Calculated properties

formula & symmetry & system & theory & remark & result \\
\hline
Ba$_3$SnTi$_2$O$_9$ (barium tin titanium oxide) & Cmmm, no. 65 & - & rigid-ion Morse (force field) & - & lowest ω$_{opt}$(Γ) (< 0 if imaginary) 94.23 cm^-1 \\
PtTiSiGe & Pmc2$_1$, no. 26 & +4.5% equibiaxial strain in (001) & DFT (PBEsol) & doubtful: it relaxed to a cell whose proportions differ from the given one's by over 8% & average volume per atom 16.0 Å3/atom \\